{"formula": "amorphous Ga-Zn oxide (Ga:Zn = 1:1)", "case": "Zn atom (bonded to 4 O at 1.93 to 2.04 Å), defect-free, quenched sample 2", "xc": "r2SCAN with semicore states", "remark": "such values missed their lab check; a learned potential made the glass", "quadrupole coupling C_Q of ⁶⁷Zn [MHz]": 13.6}
{"formula": "the reaction IrH(PF3)4(g) + 5/2 [Al(N(CH3)2)3]2(g) → IrAl(s) + 4 AlF3(g) + 15 CH3NCH2(g) + 2 H2(g) + 4 PH3(g)", "xc": "ωB97M-V with measured sublimation enthalpies and rev-vdW-DF2's formation energy of the solid", "remark": "this method missed its lab check", "reaction enthalpy at 298 K [eV]": 17.71}
{"formula": "CHOH* → HCO* + H* on the Si-terminated TaSi₂(101̄2) surface", "xc": "r2SCAN+rVV10//rev-vdW-DF2", "remark": "not checked against measurements; the surface itself rearranges", "reaction energy (each species adsorbed separately) [eV]": -0.67}
{"formula": "H₂O₂-induced Si–C bond oxidation in aqueous medium for a cluster mimicking low-k SiOC:H (SiF₃-CH₃)", "case": "3 more waters included explicitly, 1 mol dm⁻³ etchant, oxidation proceeds stepwise", "xc": "PBE0-D3(BJ)/SMD//B3LYP-D4", "remark": "this method missed its lab check", "Gibbs energy of the reactant complex relative to the separated reactants (25 °C) [kJ/mol]": 31.3, "Gibbs energy of the intermediate relative to the separated reactants (adduct, 25 °C) [kJ/mol]": 52.4, "Gibbs energy of the second transition state relative to the separated reactants (C-O forms, Si-C breaks and O-O breaks, 25 °C) [kJ/mol]": 122.5, "Gibbs energy of the product complex relative to the separated reactants (25 °C) [kJ/mol]": -306.3}
{"formula": "CH₃I_ads → CH₃_ads + I_ads on aluminum-terminated theta-phase CuAl₂(001)", "xc": "harmonic transition-state theory on RPBE//rev-vdW-DF2", "log10 of the forward rate constant in s⁻¹ (200 °C)": 4.9, "log10 of the forward rate constant in s⁻¹ (300 °C)": 6.1, "log10 of the forward rate constant in s⁻¹ (400 °C)": 7.0, "log10 of the backward rate constant in s⁻¹ (300 °C, per site at unit coverages)": -7.6, "log10 of the reaction probability per collision from the gas (300 °C)": -8.1}
{"formula": "β-Si3N4(0001) with 6.0 OH and 6.0 NH per nm²", "case": "reaction N-H* + butanal → N-(butanal·H)*, 1.50 nm² cell, gas at 10 Pa", "xc": "transition-state theory on ωB97M-V//r2SCAN+rVV10", "remark": "r2SCAN+rVV10 missed its lab check on sticking probabilities; a lower path may exist; the slab has a lower form; with estimated vibrations", "log10 of the rate constant of the reaction from the adsorbed state in s⁻¹ (250 °C)": -13.4}
{"formula": "PH₃ on the diamond (100) (2×1) reconstructed surface with each dimer atom capped by one H", "case": "molecular adsorption, coverage 0.99 nm⁻²", "xc": "r2SCAN+rVV10", "shortest nonbonded distance from adsorbate P to surface H [Å]": 2.79, "largest change in P-H bond length on adsorption [Å]": 0.002}
{"formula": "adsorbate-free Ru(0001)", "case": "reaction SiH3* → SiH2* + H* (further dissociation; following SiH4 → SiH3* + H*; the grafted Si is bonded to three Ru of the surface), 1.01 nm² surface cell", "xc": "r2SCAN+rVV10", "remark": "not checked against measurements; other bonds change too; the initial surface has a lower form", "reaction energy [eV]": -0.25}
{"formula": "single HCl molecule on a free-standing nanoporous h-BN monolayer (one N and its three nearest neighbours removed, 6 pore-edge atoms substituted by O)", "case": "TS geometry for crossing the membrane", "xc": "r2SCAN+rVV10", "harmonic wavenumber of the guest with the sheet held still (highest mode) [cm-1]": 2891, "harmonic wavenumber of the guest with the sheet held still (2nd highest mode) [cm-1]": 466, "harmonic wavenumber of the guest with the sheet held still (3rd highest mode) [cm-1]": 347, "harmonic wavenumber of the guest with the sheet held still (4th highest mode) [cm-1]": 261, "harmonic wavenumber of the guest with the sheet held still (5th highest mode) [cm-1]": 192, "imaginary wavenumber along the path with the sheet held still [cm-1]": 117}
{"formula": "bare a-Al₂O₃", "case": "inhibitor layer of (dimethylamino)trimethylsilane (bound by SiMe3(NMe2) → SiC4H12N* + CH3*), 1.11 nm² supercell", "xc": "ωB97M-V//r2SCAN+rVV10", "remark": "r2SCAN+rVV10 missed its lab check on layers' densities and losses; one more molecule would fit; one patch of a glass that a learned potential made", "reaction energy per added molecule (from 0 to 0.9 per nm²) [eV]": -2.67, "reaction energy per added molecule (from 0.9 to 1.8 per nm²) [eV]": -0.95}
{"formula": "AuIn2", "sg": "Fm-3m", "case": "(001) top surface, current in that plane and perpendicular to [110], single crystal with fully diffuse surfaces", "xc": "r2SCAN + a Boltzmann size-effect model", "remark": "not checked against measurements; its bulk resistivity comes from a calculation that missed its lab check", "thin-film resistivity at 295 K (5 nm thick) [μΩ cm]": 17.4, "thin-film resistivity at 295 K (10 nm thick) [μΩ cm]": 13.0, "thin-film resistivity at 295 K (20 nm thick) [μΩ cm]": 10.4}
{"formula": "AlN in the flat-layer P6_3/mmc-type hexagonal structure (planarity imposed), cation sites 6.25% occupied by Zr and 2.08% vacant for charge neutrality", "case": "no applied stress, one SQS realization with cell contents Al₄₄Zr₃N₄₈", "xc": "HSE06 on r2SCAN+rVV10 geometries", "remark": "not checked against measurements", "highest filled level relative to the wurtzite phase's (aligned at the anions) [eV]": -0.11, "lowest empty level relative to the wurtzite phase's (aligned at the anions) [eV]": 0.21}